a free-standing (100) film of 8 cation layers cut from tetragonal (P42/nmc) Hf0.5Zr0.5O2, indexed on a 3.6 × 3.6 × 5.2 Å cell, Hf and Zr in alternate planes, 2×1 cell, bare
functional: r2SCAN+rVV10
remark: not checked against measurements; it may have no barrier to the lower form; only metastable
average Bader charge on the cations of cation plane 1, counting from the surface of higher vacuum energy: 2.57 e
average Bader charge on the cations of cation plane 2, counting from the surface of higher vacuum energy: 2.65 e
average Bader charge on the cations of cation plane 3, counting from the surface of higher vacuum energy: 2.67 e
average Bader charge on the cations of cation plane 4, counting from the surface of higher vacuum energy: 2.68 e
average Bader charge on the cations of cation plane 5, counting from the surface of higher vacuum energy: 2.68 e
average Bader charge on the cations of cation plane 6, counting from the surface of higher vacuum energy: 2.68 e

T-phase (P42/nmc) HfO2 (001) film with 6 layers of metal ions and vacuum on both sides, indexed on a 3.6 × 3.6 × 5.2 Å cell, with 1 H2O taken up on each face per 25 Å² cell
functional: r2SCAN+rVV10
remark: not checked against measurements; the film left that phase as it relaxed, and what it became depends on the search
avg. cation Bader charge, cation layer no. 1 from surface, avg. of both faces: 2.64 e
avg. cation Bader charge, cation layer no. 2 from surface, avg. of both faces: 2.66 e
avg. cation Bader charge, cation layer no. 3 from surface, avg. of both faces: 2.66 e

free-standing ZrO2 slab (parent phase: non-polar orthorhombic Pbcn, orientation: (111), cation layers: 5), indexed on a 5.0 × 5.6 × 5.2 Å cell, with 4 H2O taken up on each face per 48 Å² cell
functional: r2SCAN+rVV10
remark: not checked against measurements; the Pbcn crystal isn't quite a minimum
avg. cation Bader charge, cation layer no. 1 from surface, avg. of both faces: 2.69 e
avg. cation Bader charge, cation layer no. 2 from surface, avg. of both faces: 2.69 e
avg. cation Bader charge, cation layer no. 3 from surface, avg. of both faces: 2.69 e